DFT results

1. AlN (space group P6$_3$mc, #186), prismatic SF lying in the (11-20) plane, with a shift of 1/2[1-101]: PBEsol on r2SCAN geometries (remark: not checked against measurements) planar fault energy 1066 mJ/m²
2. AsIn (space group P6$_3$mc, #186), (0001) intrinsic stacking fault with ...ABABCBCB... stacking: PBEsol on r2SCAN geometries (remark: not checked against measurements) planar fault energy -16.2 mJ/m²